Computed values

formula & symmetry & case & functional & result & lab value \\
\hline
ThCu2Ga3 & No. 191 & - & r2SCAN meta-GGA & cell volume per atom 17 Å³ per atom & - \\
PdSe & No. 84 & - & HSE06 with spin-orbit coupling & calculated VBM–CBM gap 0.3 eV & band gap = 0.2 eV (B34, polycrystal, thermal gap, n-type) \\
chalcopyrite BeSiAs2 & - & - & r2SCANh & calculated VBM–CBM gap 1.8 eV & - \\
rocksalt AgF & No. 225 & (100) slab & r2SCAN meta-GGA & IP 5.6 eV & - \\
Tl2GeF6 & Fm-3m & - & derived from HSE06, and from the study of self-trapping (r2SCAN, with the carrier's self-interaction removed), with any spin-orbit correction & calculated band gap (including any spin-orbit correction) minus the self-trapped hole level depth 2.26 eV & - \\
Al7C3N3 & No. 186 & O at an interstitial site & r2SCAN meta-GGA & binding energy of a single interstitial O atom 3.28 eV; relaxation volume of one O interstitial 4.6 Å³; change in total cell magnetisation on addition of one oxygen atom 0.00 Bohr magnetons & - \\
Cd2Ti3O8 & No. 12 & - & r2SCAN meta-GGA & ε∞ (r2SCAN) 5.06 & - \\
LuPt2Cu3 & No. 191 & - & r2SCAN+rVV10 & enthalpy of formation -0.6 eV per atom & - \\
Zr26PtP27 & No. 225 & - & GGA-PBEsol & shear elastic modulus 78 GPa; Young's modulus 198 GPa & - \\
NbWO5 & No. 2 & (1-10) slab & r2SCAN meta-GGA & E_surf 0.8 J/m2 & - \\
Rb2PtTe2 & No. 71 & (011) slab & r2SCAN+rVV10 & electron affinity at the semilocal level 2.16 eV; semilocal IP 3.32 eV & - \\
SrPdCu & Imma & (101) surface & r2SCAN meta-GGA & work function Φ 2.5 eV & - \\